[optB88-vdW//r2SCAN+rVV10] amorphous SiO2 with 4.1 OH per nm², carrying the product of O-H* + Ru(C6H6)(chd) → O-Ru(C6H6)(chd·H)*, reaction Ru(C6H6)(chd·H)* + H2 → RuH(C6H6)* + chd·H2, lateral cell area: 1.45 nm² (remark: not checked against measurements; a lower path may exist; one patch of a glass that a learned potential made; the precursor's own reaction is doubtful; the reference surface relaxed to a lower form; the slab has a lower form): reaction barrier from the adsorbed state = 1.19 eV, ETS − E(separated reactants) = 1.08 eV
[RPBE//r2SCAN+rVV10] Si(100)(2×1)-H, one H atop each dimer atom, etch step (*Si)2(*SiH)SiH + NH3(g) → (*Si)2SiH(NH2) + *SiH2 (NH3 breaking the Si-Si dimer bond), lateral cell area of 1.18 nm² (remark: r2SCAN+rVV10 missed its lab check on barriers): energy barrier from the adsorbed state = 1.08 eV, transition-state energy vs. reactants at infinite separation = 1.18 eV, activation energy of the reverse reaction = 0.95 eV, effective activation energy Ea,eff (largest uphill climb from any state to a later one) = 1.18 eV